Computed values

Crystal; Symmetry; System; Method; Remark; Result
GePd4Pt2Si2; P1, no. 1; neutral Ge antisite on the Si site (Ge_Si) (site 2 of 2), calculated in a cell of 27 atoms; r2SCAN meta-GGA; -; near-Fermi-level density of states (DOS, window half-width ≈ 0.4 eV) 0.208 states/eV per atom
AlB2-type scandium diboride; P6/mmm, no. 191; Sc-site Pb (Pb_Sc), 4.17% Pb doping; DFT (PBEsol); -; near-Fermi-level density of states (DOS, window half-width ≈ 0.4 eV) 0.289 states/eV per atom
BGaLa3; C2/m, no. 12; -; r2SCAN meta-GGA; -; near-Fermi-level density of states (DOS, window half-width ≈ 0.4 eV) 0.750 states/eV per atom
F6LiRh; R-3, no. 148; Rh-site Ir (Ir_Rh), 1 out of 4; DFT (PBEsol); doubtful: the run may have ended in a false, metastable or unconverged electronic or spin state; "near-Fermi-level density of states (DOS, window half-width ≈ 0.4 eV) 0.641 states/eV per atom; spin polarization around the Fermi energy -50.51 %; net spin magnetisation per cell 5.78 μB; largest single-site spin moment (m_max) 1.110 μB"